DFT results

At the HSE03 level, GaAl2B3N6 (P3m1, trigonal) (applied [11-20]–[1-100] shear of +1.5%) shows a calculated bandgap energy of 4.63 eV.
According to DFT (PBE), Ca4Al2TaNbO12 (I4/mmm, tetragonal) has a calculated bandgap energy of 1.44 eV.
At the HSE06@PBE level, WMoS2Te2 (Cm, monoclinic) shows a calculated bandgap energy of 1.31 eV.
According to SCAN, TiO2 (P6_222, hexagonal) has a calculated bandgap energy of 3.96 eV. Experimentally, TiO2 (anatase, I41/amd) has a band gap of 3.3 eV (approximate value).